Simulation summary

low-density a-InGaZnO$_{4}$ (ρ = 5.53 g/cm³), H atom (neighbours In at 1.81 Å (which has 4 O), In at 2.06 Å (5 O); nearest O at 2.66 and 2.74 Å) at interstitial H (charge -1; as H on metal; nearest metals In at 1.8 Å, In at 2.1 Å, Zn at 2.9 Å, In at 3.4 Å and In at 3.5 Å); HSE06 on r2SCAN geometries (remark: such values missed their lab check, which had only other elements; a learned potential made the glass; usually not the lowest form at this charge); ²H quadrupolar coupling constant (C_Q): 0.062 MHz; quadrupolar asymmetry parameter η$_{Q}$: 0.24